When Bi3GaO [Pm-3m, #221] is calculated with MS2, the density of states within about 0.4 eV of the Fermi level is 0.715 states/eV per atom.
We ran mBEEF on MoSn2 [I4/mcm, #140] and found that its density of states within about 0.4 eV of the Fermi level is 0.446 states/eV per atom.
When MoTeS4 [P2/m, #10] is calculated with MN15-L, the density of states within about 0.4 eV of the Fermi level is 0.155 states/eV per atom, the spin polarisation near the Fermi level is 74.75 % and the largest spin moment on one atom is 2.261 μB.
We ran r²SCAN+rVV10 on Sn2GeC9 [P3m1, #156] and found that its density of states within about 0.4 eV of the Fermi level is 0.164 states/eV per atom.
When ordered Ba0.5Ca0.5Pd2Zn2 [Cmmm, #65] is calculated with HSEsol, the density of states within about 0.4 eV of the Fermi level is 0.289 states/eV per atom.
When Co2ZrGe2 [I4/mmm, #139] is calculated with r2SCAN, the density of states within about 0.4 eV of the Fermi level is 0.613 states/eV per atom.
When Ti3AlN2 MAX phase is calculated with LDA, the density of states within about 0.4 eV of the Fermi level is 0.464 states/eV per atom.
We ran LAK on diamond cubic Sn and found that its density of states within about 0.4 eV of the Fermi level is 0.073 states/eV per atom.